Calculated properties

Crystal, System, Functional, Remark, Result
H-Si(111) surface with each top Si atom singly terminated, "etch step (*Si)SiI3 → *SiI + SiI2(g) (SiI2 leaving), 1.15 nm² cell", RPBE//r2SCAN+rVV10, r2SCAN+rVV10 missed its lab check on barriers, "kinetic barrier 1.28 eV; effective barrier (largest energy rise from an earlier to a later state along the pathway, including desorption) 1.28 eV"
α-cristobalite SiO2(101) surface with a single-silanol density of 4.9 nm⁻², "reaction Hf-O-H* + InMe3 → Hf-O-InMe2* + CH4 (next cycle's ligand exchange; following O-H* + HfCl4 → O-HfCl3* + HCl and then O-HfCl3* + H2O → O-HfCl2(OH)* + HCl and then O-HfCl2(OH)* + H2O → O-HfCl(OH)2* + HCl and then O-HfCl(OH)2* + H2O → O-Hf(OH)3* + HCl; the grafted Hf is bonded to one O and one OH of the surface), 1.63 nm² cell", RPBE//r2SCAN+rVV10, r2SCAN+rVV10 missed its lab check on barriers, "Ea from the adsorbed state 0.62 eV; ETS relative to separated reactants 0.77 eV; reverse barrier from the adsorbed products 1.42 eV; overall reaction barrier, maximum energy rise from any state to a subsequent state, including product desorption 0.77 eV"